Task: estimate the DFT-r2SCAN result for tetragonal ordered AlP₀.₂₅As₀.₇₅ (space group P-4m2).
Answer: lowest zone-center optical phonon frequency (negative if imaginary) 90.27 cm⁻¹, mean phonon thermal conductivity κph at a temperature of 300 K 59.97 W/m·K, κL perpendicular to c at room temperature 64.93 W/m·K, lattice thermal conductivity κL along c at room temperature 50.06 W/m·K and κl,avg (300 K, no isotope scattering) 59.97 W/m·K

Task: estimate the MS2 result for rhombohedral Au₃NbSeTe₃ (space group R3m).
Answer: reciprocal of the direction-averaged inverse hole effective mass 0.281 m0

Task: estimate the DFT-HSE06 result for AgCuAsO4 (space group I-4) (remark: doubtful: it relaxed to a cell whose proportions differ from the given one's by over 8%).
Answer: maximum local spin moment 0.789 μ_B

Q: What does r2SCAN+D3(BJ) give for orthorhombic ordered In₀.₈Al₀.₂Sb (space group Imm2)?
A: The average electron effective mass is 0.03 m0.

Task: estimate the DFT-HSE06 result for tetragonal ordered Cd₁.₅Zn₀.₅In (space group P4/mmm).
Answer: calculated VBM–CBM gap 0.00 eV

Task: estimate the DFT-r2SCAN result for orthorhombic SrIn₂S₂Se₂ (space group Cccm).
Answer: average electron effective mass 0.26 m0

Q: What does DFT-PBEsol give for monoclinic CaZn₄O₅ (space group C2/m)?
A: The Debye temperature (elastic) is 494.5 K.

Q: What does DFT-PBEsol give for CsIn4Br5 (space group I4/m)?
A: The reciprocal of the direction-averaged inverse hole effective mass is 0.577 m0.

Q: What does DFT-r2SCAN give for monoclinic MgSnHg₂S₄ (space group Cm)?
A: The E_form is -0.57 eV atom⁻¹.

Q: What does DFT (LDA) give for trigonal P₂Se₃ (space group P-3m1)?
A: The elastic modulus C44 is 9.82 GPa and the Hill-averaged Poisson ratio is 0.284.

Q: What does DFT (LDA) give for tetragonal CdSiBi₂ (space group I-42d) (-2% [100] uniaxial strain) (remark: without LO-TO splitting)?
A: The highest optical phonon frequency at Γ is 307 cm⁻¹.

Task: estimate the rVV10 result for trigonal TiMoS₃Te (space group P3m1).
Answer: elastic modulus C13 15.20 GPa, elastic modulus C33 58.68 GPa, elastic modulus C44 6.92 GPa, maximum local spin moment 0.100 μ_B and Hill-averaged Poisson ratio 0.302

Q: What does DFT-r2SCAN give for monoclinic K₂HSCl (space group P2₁/m)?
A: The mean bond length between the Cl site and its 9 nearest neighbours is 3.264 Å.

Q: What does DFT-PBEsol give for ZnSbSe (space group Pmn21)?
A: The N(E) within ~0.2 eV of EF is 0.312 states/eV per atom, the GH is 18.08 GPa, the E_Hill is 49.30 GPa, the direction-averaged Drude plasma frequency is 4.315 eV, the direction-averaged ρλ is 19.66 10⁻¹⁶ Ω m² and the Hill-averaged Poisson ratio is 0.363.

Task: estimate the rev-vdW-DF2 result for tetragonal Fe₂CuPt (space group P4/mmm) (remark: doubtful: it includes the strain energy of another functional's geometry).
Answer: excess enthalpy over a mechanical mixture of Pm-3m Fe₃Pt and Pm-3m Cu₃Pt 5.831 meV atom⁻¹

Task: estimate the DFT-r2SCAN result for tetragonal Li₂InGaSe₄ (space group I-4) (+2% [001] uniaxial strain) (remark: without LO-TO splitting).
Answer: highest optical phonon frequency at Γ 354 cm⁻¹

Task: estimate the MACE-MPA-0+D3(BJ) (machine-learned potential) result for hexagonal ordered Ba₀.₅Ca₀.₅S (space group P6₃/mmc) (remark: without LO-TO splitting).
Answer: highest optical phonon frequency at Γ 289 cm⁻¹

Task: estimate the WC result for orthorhombic Ca₂MgPAs (space group Cmc2₁) (biaxially strained by +2.4% in the (010) plane).
Answer: calculated VBM–CBM gap 1.15 eV

Q: What does DSH give for LaFBr2 (space group P63/mmc) (+0.75% uniaxial strain along [11-20]) (remark: doubtful: the result may owe much to the strain of another method's geometry)?
A: The calculated minimum direct band gap is 6.441 eV.

Task: estimate the DFT-PBEsol result for tetragonal ZrAlZn (space group I4mm).
Answer: lowest zone-center optical phonon frequency (negative if imaginary) 146.4 cm⁻¹

Task: estimate the DFT-PBEsol result for rhombohedral TlInCl₃ (space group R3).
Answer: reciprocal of the direction-averaged inverse hole effective mass 1.104 m0, GH 4.42 GPa, E_Hill 12.27 GPa, elastic modulus C11 28.77 GPa and elastic modulus C12 21.20 GPa

Task: estimate the DFT-HSE06 result for rhombohedral CsTaO₃ (space group R-3) (remark: without LO-TO splitting).
Answer: highest optical phonon frequency at Γ 787 cm⁻¹

Task: estimate the rev-vdW-DF2 result for monoclinic PtTeBr₂ (space group P2₁/m).
Answer: volume per atom 29.2 Å^3/atom

Q: What does MEAM (force field) give for tetragonal Mn₂Fe₂Ni (space group I4mm) (+1% [001] uniaxial strain) (remark: without LO-TO splitting)?
A: The highest optical phonon frequency at Γ is 248 cm⁻¹.